First-principles data

Q: What does N12 give for K2ZnSiTe4 [I-42m, No. 121]?
A: The orientationally averaged effective hole mass (harmonic average) is 0.612 m0, the Hill shear modulus is 10.40 GPa, the aggregate Young's modulus Y (VRH) is 26.19 GPa, the elastic stiffness coefficient c11 is 29.30 GPa, the elastic stiffness coefficient c12 is 12.68 GPa and the elastic stiffness coefficient c13 is 6.79 GPa.

Task: estimate the DFT-r2SCAN result for Li4Br2IClF4 [Amm2, No. 38] (remark: doubtful).
Answer: orientationally averaged effective hole mass (harmonic average) 1.057 m0